DFT results

rVV10 gives ordered Hf0.25Zr0.75Se1.5Te0.5 [#156] (-1.5% isotropic strain within the (0001) plane) a lowest Γ-point phonon frequency excluding acoustic modes (imaginary reported as negative) of 16.12 1/cm.
HSE06 hybrid DFT gives ZnCdAt4 [P2221] (+3.6% shear strain between [010] and [001]) a mean NN distance of 2.788 angstrom, a shortest Cd–X distance (X in the first shell) of 2.896 angstrom and a distance from cadmium to the furthest atom in its first coordination sphere of 2.908 angstrom.